Formula & System & Functional & Remark & Result \\
\hline
the reaction TiCp2(NH)* → TiCp(NH)* + (Cp)* on N/Ti-terminated TiN(100) & - & r²SCAN+rVV10//rev-vdW-DF2 & this method puts whole depositions too far uphill & energy of reaction with all species adsorbed separately 0.08 eV \\
reaction Si2H6* → 2 SiH3* on Si-terminated CoSi2(111) precovered with 2.7 (Cp) per nm² & slab area 1.49 × 10⁻¹⁴ cm² per cell & r²SCAN+rVV10//rev-vdW-DF2 & not checked against measurements; the search may have missed a lower arrangement of the layer & energy of reaction with all species adsorbed separately -0.78 eV \\
the reaction CH3CH2CH2CH* → CH3CH2CH2C* + H* on Pt(111) & - & rev-vdW-DF2 & not checked against measurements & energy of reaction with all species adsorbed separately -0.79 eV \\
H loss from adsorbed Si3H8 to give SiH3SiHSiH3* and H* on the Co/Si termination of CoSi(100) after preadsorption of 4.3 PF3/nm² & slab area 1.17 × 10⁻¹⁴ cm² per cell & rev-vdW-DF2 & not checked against measurements; an adsorbate has partly split & energy of reaction with all species adsorbed separately 0.13 eV \\
the reaction HCOOH* → HCOO* + H* on Ru(10-15) precovered with 1.2 dmbd per nm² & 1.69 nm² cell, dmbd: 2,3-dimethylbutadiene & RPBE//rev-vdW-DF2 & not checked against measurements; an adsorbed state may be short-lived & energy of reaction with all species adsorbed separately -1.38 eV \\
clean SnO2(110) (rutile) & ligand transfer O* + NbF5 → O-NbF4* + F*, which hands F to a top Sn atom (originally bonded to 5 O), periodic surface cell, 1.29 nm² in area & r²SCAN+rVV10 & not checked against measurements; sensitive to the slab's thickness; the ligand ends on another atom & reaction energy referenced to the separated reactants -3.10 eV \\
surface reaction BHOC(CH3)(CHC(CH3)(O))_ads → acac_ads + BH_ads on Rh(100) & acac: acetylacetonate & rev-vdW-DF2 & not checked against measurements; a bond is so stretched that an adsorbate may be little more than its pieces & energy of reaction with all species adsorbed separately -0.28 eV \\
amorphous silicon oxycarbide with 9% C and no H (modelled as Si42C10O64) & reaction Si-C + CH3OH → Si-OCH3 + H-C of one molecule with one Si-C bond, at one 1.92 Å bond picked as typical, with the attacked Si bonded to 2 O and 2 C, and the leaving C to 4 Si at angles of 100°, 110° and 113° to the bond & PBE0-D3(BJ) on r²SCAN+rVV10 geometries & the same calculation in r2SCAN+rVV10 missed its lab check on reaction energies; the glass is a bond-switching model & energy change on reaction, starting from the free gas and the gas-free glass (negative when favoured) 1.96 eV \\
AlN(10-10) with each topmost Al capped by one OH and each topmost N by one H & etch step *Al + *NH + HCl(g) + H2O(g) → *Al-Cl + *NH-H + H2O(g) (HCl splitting its H-Cl bond over Al and NH, with H2O as the proton's relay), simulation box with 0.93 nm² in-plane area & rev-vdW-DF2//r²SCAN+rVV10 & not checked against measurements; other bonds change too; the surface is metastable, as it has a lower form & reaction energy ΔE at the most favourable site found (isolated reactants to isolated products) 1.16 eV \\
*Al(N(CH3)2)3F → *Al(N(CH3)2)2F + *N(CH3)2 on RuAl(110) (Al/Ru termination) & - & r²SCAN+rVV10//rev-vdW-DF2 & this method puts whole depositions too far uphill; the slab's lower magnetic state isn't used & energy of reaction with all species adsorbed separately -0.45 eV \\
Ge(111), with one F on each top Ge atom & etch step (*Ge)2GeF2 + F(g) → (*Ge)GeF3 + *Ge• (F• breaking the Ge-Ge back bond; once the site has reacted with 1 F2), 1.25 nm² cell & RPBE//r²SCAN+rVV10 & not checked against measurements; an adsorbed atom starts beneath the surface; its electronic state is in doubt & reaction energy referenced to the separated reactants -3.10 eV \\
the reaction Ir(CH2CH)(acac)* → Ir(acac)* + CH2CH* on Ir(100) & acac: acetylacetonate & rev-vdW-DF2 & this method puts whole depositions too far uphill & energy of reaction with all species adsorbed separately -0.27 eV \\
reaction AlI* → Al* + I* on Al/Cu-terminated η2-CuAl(001) (axes b < c < a) & - & r²SCAN+rVV10//rev-vdW-DF2 & this method puts whole depositions too far uphill & energy of reaction with all species adsorbed separately -0.07 eV \\
clean (001)-oriented β-Mo2N slab & etch step *NH2 + *NH → *N + NH3(g) (NH3 forming from NH2 and a neighbouring NH; once the site has reacted with 3 HCl), periodic surface cell, 1.44 nm² in area & rev-vdW-DF2//r²SCAN+rVV10 & not checked against measurements; its electronic state is in doubt; r2SCAN+rVV10's magnetism here may be an artefact; the initial surface may have a lower form; the surface is metastable, as it has a lower form & ΔE_r for forming the separated products 1.58 eV; ΔE_r for forming the adsorbed products, before they desorb 0.13 eV \\
amorphous TeO2 & reaction Te-O + HF → Te-F + H-O of one molecule with one Te-O bond, at one 2.22 Å bond picked for a low transition state, with the attacked Te bonded to 4 O, and the leaving O to 2 Te at an angle of 132° to the bond & r²SCAN+rVV10 & this method missed its lab check on reaction energies; a learned potential made the glass; other bonds change too; the molecule splits at another bond first & energy change on reaction, starting from the free gas and the gas-free glass (negative when favoured) -0.40 eV \\
the reaction SiBr3Cl* → SiBr2Cl* + Br* on Sc/Si-terminated ScSi(010) (axes c < a < b) & - & optB88-vdW//rev-vdW-DF2 & not checked against measurements & energy of reaction with all species adsorbed separately -1.35 eV \\
reaction ZrF4* + AlH2* → AlH2F* + ZrF3* on Al-terminated D023-ZrAl3(110) & - & rev-vdW-DF2 & this method puts whole depositions too far uphill & energy of reaction with all species adsorbed separately 0.49 eV \\
reaction H2* → 2 H* on Ni/Si-terminated NiSi(111) precovered with 1.9 (EtCp) per nm² & slab area 1.54 × 10⁻¹⁴ cm² per cell & optB88-vdW//rev-vdW-DF2 & not checked against measurements & energy of reaction with all species adsorbed separately -1.12 eV \\
Si0.5Ge0.5(100)-(2×1) surface, each dimer atom capped by one F & etch step (*Ge)GeF3 + H(g) → *Ge• + GeHF3(g) (H• breaking the last Ge-Ge back bond; once the site has reacted with 2 F2), periodic surface cell, 1.22 nm² in area & HSE06-D3(BJ)//r²SCAN+rVV10 & not checked against measurements; one random arrangement of the alloy & reaction energy from the separated reactants to the separated products -1.16 eV \\
Si2H6(ads) → 2 SiH3(ads) on Mo3Si(110) (Si-terminated) with a preadsorbed Br coverage of 7.4 nm⁻² & slab area 1.35 × 10⁻¹⁴ cm² per cell & RPBE//rev-vdW-DF2 & not checked against measurements; the layer rearranges into a higher form than its reference, and a lower one may exist; an adsorbed state may be short-lived & energy of reaction with all species adsorbed separately 2.08 eV \\
reaction HI* → H* + I* on Si-terminated IrSi(011) (axes b < a < c) precovered with 8.9 I per nm² & slab area 1.57 × 10⁻¹⁴ cm² per cell & r²SCAN+rVV10//rev-vdW-DF2 & not checked against measurements; the layer rearranges into a higher form than its reference, and a lower one may exist & energy of reaction with all species adsorbed separately -0.15 eV \\
organosilicate glass (SiCOH) with 25% of the bridging O atoms replaced by CH2 (Si32C16O48H32 supercell) & reaction Si-C + CH3OH → Si-OCH3 + H-C of one molecule with one Si-C bond, one typical bond, r = 1.88 Å, θ(Si–C–X) = 107°/108°/118°, nearest neighbors of attacked Si: 2 O and 2 C, of leaving C: 2 H and 2 Si & PBE0-D3(BJ) on r²SCAN+rVV10 geometries & the same calculation in r2SCAN+rVV10 missed its lab check on reaction energies; the glass is a bond-switching model & energy change on reaction, starting from the free gas and the gas-free glass (negative when favoured) -0.52 eV \\
hydroxylated hexagonal La2O3(0001), with 10.0 OH per nm² & reaction OH* + HCOOH → O2CH* + H2O (surface group's replacement), 1.20 nm² cell & RPBE//r²SCAN+rVV10 & not checked against measurements; the product isn't quite the equation's & reaction energy from separated reactants to separated products -0.53 eV; reaction energy ΔE, separated reactants → adsorbed products (before desorption) -0.62 eV; desorption energy of the gas-phase product 0.09 eV \\
Si3N4(0001) (beta phase) with surface concentrations of 6.0 × 10¹⁴ F/cm² and 6.0 × 10¹⁴ NH/cm² & etch step (*N)2(*NH)SiF + Cl(g) → (*N)2SiClF + *NH• (Cl• breaking the Si-N back bond (to *NH), from the Si side), periodic surface cell, 1.50 nm² in area & r²SCAN+rVV10 & not checked against measurements; other bonds change too; without the halogen atom's spin-orbit coupling & reaction energy referenced to the separated reactants 3.45 eV \\